First-principles data

With r2SCAN-D4//ωB97X-D3(BJ), we obtain for the gas-phase electron-impact dissociative ionization SnCl$_4$(NH$_3$) + e⁻ → NH$_3$⁺ + SnCl$_4$ + 2e⁻ (remark: not checked against measurements) a 0 K thermochemical limit for the reaction of 10.59 eV.
Calculations on the gas-phase dissociative electron attachment e⁻ + TaF2Cl3 → TaF2Cl2⁻ + Cl with PBE0-D3(BJ)//ωB97X-D3(BJ) (remark: not checked against measurements) yield a 0 K thermochemical limit for the reaction of 2.19 eV.
Calculations on dissociative electron attachment to gas-phase WS$_3$ yielding WS$_2$⁻ + S with ωB97M-V//ωB97X-D3(BJ) (remark: not checked against measurements) yield a 0 K thermochemical limit for the reaction of 2.01 eV.
Calculations on the gas-phase dissociative electron attachment e⁻ + GaMe2(OEt) → GaMe(OEt) + CH3⁻ with ωB97M-V//ωB97X-D3(BJ) (remark: not checked against measurements) yield a 0 K thermochemical limit for the reaction of 3.15 eV.
Calculations on the electron-induced loss of a singly charged hydrogen cation from gas-phase AsH$_2$ leaving neutral AsH and 2 free electrons with ωB97M-V//ωB97X-D3(BJ) (remark: not checked against measurements) yield a 0 K thermochemical limit for the reaction of 16.39 eV.
With r2SCAN-D4//ωB97X-D3(BJ), we obtain for the gas-phase dissociative electron attachment e⁻ + Co(CO)(NO)(CNMe) → Co(CO)(NO) + CNMe⁻ (as loosely held pieces) (CNMe: methyl isocyanide) (remark: not checked against measurements) a 0 K thermochemical limit for the reaction of 2.08 eV.
With r2SCAN-D4//ωB97X-D3(BJ), we obtain for electron-impact ion-pair formation from gas-phase AlCl2Br giving AlCl2⁺ and Br⁻ (remark: not checked against measurements) a 0 K thermochemical limit for the reaction of 8.82 eV.
Calculations on the electron-induced loss of a singly charged fluorine cation from gas-phase CrOF$_4$ leaving neutral CrOF$_3$ and 2 free electrons with PBE0-D3(BJ)//ωB97X-D3(BJ) (remark: not checked against measurements; the double hybrid and the other functionals disagree) yield a 0 K thermochemical limit for the reaction of 18.93 eV.
Calculations on electron-attachment-induced ligand dissociation of gaseous TaF$_5$(thf) into TaF$_5$⁻ and THF (thf: tetrahydrofuran) with B2GP-PLYP-D3(BJ)//ωB97X-D3(BJ) (remark: not checked against measurements) yield a 0 K thermochemical limit for the reaction of 0.29 eV.
Calculations on the gas-phase ion-pair dissociation e⁻ + SnCl$_3$(NC$_4$H$_8$) → SnCl$_2$(NC$_4$H$_8$)⁺ + Cl⁻ + e⁻ (ligand: pyrrolidino) with ωB97M-V//ωB97X-D3(BJ) (remark: not checked against measurements) yield a 0 K thermochemical limit for the reaction of 7.58 eV.
With PBE0-D3(BJ)//ωB97X-D3(BJ), we obtain for the gas-phase dissociative electron attachment e⁻ + InMe3(SMe2) → InMe2(SMe2) + CH3⁻ (remark: not checked against measurements) a 0 K thermochemical limit for the reaction of 2.78 eV.
Calculations on the electron-induced loss of a singly charged oxygen cation from gas-phase MoO$_2$ClI leaving neutral MoOClI and 2 free electrons with ωB97M-V//ωB97X-D3(BJ) (remark: not checked against measurements) yield a 0 K thermochemical limit for the reaction of 19.49 eV.
Calculations on the gas-phase dissociative ionization e⁻ + Ni(CO)2(py) → Ni(CO)(py) + CO⁺ + 2 e⁻ (py: pyridine) with r2SCAN-D4//ωB97X-D3(BJ) (remark: not checked against measurements) yield a 0 K thermochemical limit for the reaction of 15.40 eV.
With CCSD(T)//ωB97X-D3(BJ), we obtain for dissociative electron capture by AsCl to give As + Cl⁻ in the gas phase (remark: not checked against measurements) a 0 K thermochemical limit for the reaction of -0.55 eV.
Calculations on the gas-phase dissociative ionization e⁻ + SiMe3(O2CH) → SiMe2(O2CH) + CH3⁺ + 2 e⁻ with r2SCAN-D4//ωB97X-D3(BJ) (remark: not checked against measurements) yield a 0 K thermochemical limit for the reaction of 13.80 eV.
With B2GP-PLYP-D3(BJ)//ωB97X-D3(BJ), we obtain for the gas-phase ion-pair formation e⁻ + InMe(OMe) → In(OMe)⁺ + CH3⁻ + e⁻ (remark: not checked against measurements) a 0 K thermochemical limit for the reaction of 8.93 eV.
Calculations on dissociative electron attachment to gas-phase Zr(SiCl$_3$)Cl$_3$ forming SiCl$_3$⁻ and ZrCl$_3$ with r2SCAN-D4//ωB97X-D3(BJ) (remark: not checked against measurements) yield a 0 K thermochemical limit for the reaction of -0.38 eV.
Calculations on dissociative ionization of gas-phase ScCl$_3$(C$_2$H$_4$) by electron impact to give ScCl$_2$(C$_2$H$_4$)⁺ + Cl + 2e⁻ with ωB97M-V//ωB97X-D3(BJ) (remark: not checked against measurements) yield a 0 K thermochemical limit for the reaction of 11.64 eV.
With r2SCAN-D4//ωB97X-D3(BJ), we obtain for the gas-phase dissociative ionization e⁻ + InMeF(dmp) → InMeF⁺ + dmp + 2 e⁻ (dmp: 3-dimethylaminopropyl) (remark: not checked against measurements) a 0 K thermochemical limit for the reaction of 10.29 eV.
Calculations on the gas-phase dissociative ionization e⁻ + MoO2Cl(OMe) → MoOCl(OMe) + O⁺ + 2 e⁻ with ωB97M-V//ωB97X-D3(BJ) (remark: not checked against measurements) yield a 0 K thermochemical limit for the reaction of 19.82 eV.
Calculations on dissociative electron attachment to gas-phase WCl$_6$ yielding Cl⁻ and WCl$_5$ with B2GP-PLYP-D3(BJ)//ωB97X-D3(BJ) (remark: not checked against measurements) yield a 0 K thermochemical limit for the reaction of -1.20 eV.
With ωB97M-V//ωB97X-D3(BJ), we obtain for dissociative electron attachment to gas-phase RhCl(NH$_2$) forming NH$_2$⁻ and RhCl (remark: not checked against measurements; a ground state's spin is unsure) a 0 K thermochemical limit for the reaction of 1.70 eV.
Calculations on the gas-phase dissociative electron attachment e⁻ + Cl2 → Cl⁻ + Cl (parent molecule: chlorine) with CCSD(T)//ωB97X-D3(BJ) (remark: not checked against measurements) yield a 0 K thermochemical limit for the reaction of -1.16 eV.
With ωB97M-V//ωB97X-D3(BJ), we obtain for the gas-phase dissociative electron attachment e⁻ + GaH2(NMe3) → GaH2⁻ + NMe3 (remark: not checked against measurements) a 0 K thermochemical limit for the reaction of -0.29 eV.